DFT results

| Compound | Symmetry | Theory | Result |
|---|---|---|---|
| Y3Rh9Zn3Si2 | P-62m, no. 189 | r2SCAN | mean Bader charge on yttrium atoms 1.70 e; mean Bader charge on rhodium atoms -0.85 e; mean Bader charge on zinc atoms 0.29 e; mean Bader charge on silicon atoms 0.82 e |
| Li5NpN4 | Immm, no. 71 | r2SCAN | mean Bader charge on lithium atoms 0.87 e; mean Bader charge on neptunium atoms 2.27 e; mean Bader charge on nitrogen atoms -1.65 e |
| Sr2MgZn6 | P-3m1 | r2SCAN | mean Bader charge on strontium atoms 1.29 e; mean Bader charge on magnesium atoms 1.16 e; mean Bader charge on zinc atoms -0.62 e |
| CsPd2Te3 | P-3m1, no. 164 | r2SCAN+rVV10 | mean Bader charge on cesium atoms 0.78 e; mean Bader charge on palladium atoms -0.18 e; mean Bader charge on tellurium atoms -0.14 e |
| RbTl2AlF6 | R-3m, no. 166 | r2SCAN | mean Bader charge on rubidium atoms 0.91 e; mean Bader charge on thallium atoms 0.87 e; mean Bader charge on aluminum atoms 2.63 e; mean Bader charge on fluorine atoms -0.88 e |
| C36H26Cd2Cl4N8 | P-1 | r2SCAN+rVV10 | mean Bader charge on cadmium atoms 1.21 e; mean Bader charge on carbon atoms 0.24 e; mean Bader charge on nitrogen atoms -1.32 e; mean Bader charge on hydrogen atoms 0.09 e; mean Bader charge on chlorine atoms -0.70 e |
| CaGa3(BO3)4 | R32 | r2SCAN | mean Bader charge on calcium atoms 1.65 e; mean Bader charge on gallium atoms 2.09 e; mean Bader charge on boron atoms 2.43 e; mean Bader charge on oxygen atoms -1.47 e |
| Pd5IrSe12 | C2/m | r2SCAN+rVV10 | mean Bader charge on palladium atoms 0.29 e; mean Bader charge on iridium atoms 0.26 e; mean Bader charge on selenium atoms -0.14 e |
| Ta2MnNi9 | P4/mmm, no. 123 | r2SCAN | mean Bader charge on tantalum atoms 1.36 e; mean Bader charge on manganese atoms 0.72 e; mean Bader charge on nickel atoms -0.38 e |
| ScMoB3 | Cmcm, no. 63 | r2SCAN | mean Bader charge on scandium atoms 1.57 e; mean Bader charge on molybdenum atoms 0.72 e; mean Bader charge on boron atoms -0.76 e |
| Ra2EuWO6 | Fm-3m | r2SCAN | mean Bader charge on radium atoms 1.62 e; mean Bader charge on europium atoms 1.73 e; mean Bader charge on tungsten atoms 3.03 e; mean Bader charge on oxygen atoms -1.33 e |
| Sr2IrGa | R3m, no. 160 | r2SCAN+rVV10 | mean Bader charge on strontium atoms 0.96 e; mean Bader charge on iridium atoms -1.87 e; mean Bader charge on gallium atoms -0.05 e |
| LaY2Si6 | P6/mmm, no. 191 | r2SCAN | mean Bader charge on lanthanum atoms 1.36 e; mean Bader charge on yttrium atoms 1.65 e; mean Bader charge on silicon atoms -0.77 e |
| RhPd2Cu | R3m, no. 160 | r2SCAN | mean Bader charge on rhodium atoms 0.05 e; mean Bader charge on palladium atoms -0.13 e; mean Bader charge on copper atoms 0.21 e |
| SrAg2BSe4 | I222, no. 23 | r2SCAN | mean Bader charge on silver atoms 0.31 e; mean Bader charge on strontium atoms 1.54 e; mean Bader charge on boron atoms 0.86 e; mean Bader charge on selenium atoms -0.76 e |
| La3MgCu2 | P4/mmm | r2SCAN | mean Bader charge on lanthanum atoms 1.02 e; mean Bader charge on magnesium atoms -0.44 e; mean Bader charge on copper atoms -1.31 e |
| TlY(AsO4)2 | I-4m2, no. 119 | r2SCAN | mean Bader charge on thallium atoms 1.84 e; mean Bader charge on yttrium atoms 2.34 e; mean Bader charge on arsenic atoms 2.82 e; mean Bader charge on oxygen atoms -1.23 e |
| ZnGa2TeSe3 | P1 | r2SCAN+rVV10 | mean Bader charge on zinc atoms 0.75 e; mean Bader charge on gallium atoms 0.97 e; mean Bader charge on tellurium atoms -0.46 e; mean Bader charge on selenium atoms -0.75 e |
| Na3Sb3O6(AsO4)2 | P2_1/c, no. 14 | r2SCAN | mean Bader charge on sodium atoms 0.90 e; mean Bader charge on antimony atoms 3.15 e; mean Bader charge on arsenic atoms 2.84 e; mean Bader charge on oxygen atoms -1.27 e |
| La2Co2Cu | Immm, no. 71 | r2SCAN | mean Bader charge on lanthanum atoms 1.13 e; mean Bader charge on cobalt atoms -0.77 e; mean Bader charge on copper atoms -0.72 e |
| Mg(ClO3)2·6H2O | P2_1/c, no. 14 | r2SCAN+rVV10 | mean Bader charge on magnesium atoms 1.78 e; mean Bader charge on hydrogen atoms 0.64 e; mean Bader charge on chlorine atoms 2.17 e; mean Bader charge on oxygen atoms -1.15 e |
| CuSbOTe | Pbcm, no. 57 | r2SCAN | mean Bader charge on copper atoms 0.22 e; mean Bader charge on antimony atoms 1.57 e; mean Bader charge on oxygen atoms -1.28 e; mean Bader charge on tellurium atoms -0.52 e |
| Ba2V2F11 | P3_2, no. 145 | r2SCAN+U | mean Bader charge on barium atoms 1.75 e; mean Bader charge on vanadium atoms 2.27 e; mean Bader charge on fluorine atoms -0.73 e |
| La2MgTe4 | I-42d, no. 122 | r2SCAN+rVV10 | mean Bader charge on lanthanum atoms 1.71 e; mean Bader charge on magnesium atoms 1.64 e; mean Bader charge on tellurium atoms -1.26 e |